RPBE gives a C–C defect pair (CB–CB) in hexagonal boron nitride (at the measured lattice, charge +1, C2v symmetry) an average C–N distance over 3 neighbors for the second of the defect's two C atoms of 1.395 Å and an interatomic distance d_C–N averaged over 3 N atoms adjacent to one member of the defect's C pair of 1.396 Å.